Simulation summary

Rb2CuAlP2 [Ibam] was studied in r²SCAN+rVV10, where its principal EFG component Vzz at the Rb site equals -1.29 ×10²¹ V/m², its asymmetry parameter η of the Rb EFG tensor equals 0.41, its magnitude of CQ(Rb) equals 4.17 MHz, its highest zero-field quadrupole resonance frequency of the Rb nuclei equals 2.15 MHz, its principal EFG component Vzz at the Cu site equals 1.66 ×10²¹ V/m² and its asymmetry parameter η of the Cu EFG tensor equals 0.19.